DFT results

- tetragonal manganese disilicide in P4/mmm: LDA volume 12.5 Å³/atom
- tetragonal cesium metaniobate in P4mm: MS2 (remark: doubtful: it includes the strain energy of another functional's geometry) energy of formation -2.51 eV/atom
- Al4BP5 in I-4m2: HSE06 calculated smallest direct gap 1.807 eV
- monoclinic strontium acetylide in C2/m, lattice parameters set to CaC₂ values: GW (G₀W₀@r2SCAN) calculated smallest direct gap 3.993 eV
- monoclinic AuLiSb₂ in C2/m: r²SCAN energy of formation -0.25 eV/atom
- tetragonal Ga₂N₄ScY in P4mm: GGA-PBEsol lowest optical phonon at the zone centre (negative if imaginary) -222.3 cm⁻¹
- trigonal Cu₂MgSrZn₂ in P-3m1, lattice parameters set to SrMgAu₂Zn₂ values: r²SCAN density of states within about 0.2 eV of the Fermi level 0.415 states/eV per atom
- tetragonal CaIr₂NbTi in I-4m2: GGA-PBEsol volume 19.6 Å³/atom
- Zn3PtGa4 in P4/mmm: vdW-DF2 (remark: doubtful: it relaxed to a cell whose proportions differ from the given one's by over 8%) volume 21.5 Å³/atom
- tetragonal Hf₂MgSn in P4/mmm: optB86b-vdW volume 21.0 Å³/atom
- hexagonal BBaFO₃Zn in P-6, (11-20) in-plane biaxial strain of +3%: PET-MAD-S 1.6 (machine-learned potential) energy relative to the unstrained cell 9.662 meV/atom, mean in-plane stress, positive in tension 3.695 GPa
- monoclinic ClMgO in C2/m: HSE06+BSE binding energy of the lowest direct exciton 2.989 eV
- rhombohedral CaN₂Zr in R-3m, at 12 GPa: M06-SX volume 12.6 Å³/atom
- monoclinic As₄Cd₄CsK₂Rb in C2/m: GGA-PBEsol mean distance from Rb to its 12 nearest neighbours 3.808 Å, mean distance from Cs to its 12 nearest neighbours 3.817 Å
- hexagonal SnW in P6/mmm: GGA-PBEsol resistivity times mean free path, ρλ (along c) 8.811 10⁻¹⁶ Ω m²
- In2Ga2PSb3 in P3m1: HSE06 calculated band gap 0.00 eV
- Mg3CuS3Se in Cm: PET-MAD-S 1.6 (machine-learned potential) shear modulus (Hill average) 15.80 GPa, Young's modulus (Hill average) 43.41 GPa, Poisson's ratio (Hill average) 0.374, longitudinal speed of sound in a polycrystal 5.198 km/s, transverse speed of sound in a polycrystal 2.335 km/s, elastic Debye temperature 278.5 K
- tetragonal Hg₂SSe in P-4m2: r²SCAN (remark: without LO-TO splitting) top optical phonon 224 cm-1
- Hg4ZnSeTe4 in R3m: r2SCAN+D3(BJ)-ATM volume 32.4 Å³/atom
- Mg2Zn3S3Te2 in R3m, +2% uniaxial strain along [1-100], other dimensions held: HSE06 calculated band gap 1.49 eV
- B3 magnesium telluride, (111) in-plane biaxial strain of -3%: r²SCAN energy relative to the unstrained cell 13.21 meV/atom, mean in-plane stress, positive in tension -2.174 GPa
- tetragonal CuSr₂ in I4/mmm: r²SCAN energy of formation 0.06 eV/atom
- orthorhombic Ag₂GeHgSe₂Te₂ in Fmm2: GGA-PBEsol bulk modulus 50 GPa
- BeHg4S5 in I-4: r²SCAN (remark: without LO-TO splitting) top optical phonon 482 cm-1
- cubic Ag₃CrTe₄ in P-43m: HSE06 energy of formation -0.08 eV/atom
- orthorhombic C₂NNbW₂ in Amm2: HSE06 volume 10.4 Å³/atom
- Rh2Cu3 in I4/mmm: GGA-PBEsol (remark: doubtful) net moment 0.15 μB/atom
- rhombohedral AlGaN₂ in R-3m, uniaxial strain ε = +0.75% along [0001]: r²SCAN volume 8.9 Å³/atom
- hexagonal CdP₂Rb₂Zn in P-6m2: HSE06 calculated band gap 0.82 eV
- trigonal AlAs₂B₃P₂ in P3m1, (0001) in-plane biaxial strain of -2%: LDA volume 13.7 Å³/atom
- Rh2Au3 in I4/mmm: WC net moment 0.28 μB/atom
- orthorhombic GeN₄SiSn in Imma: SCAN (remark: doubtful: it includes the strain energy of another functional's geometry) energy of formation -0.19 eV/atom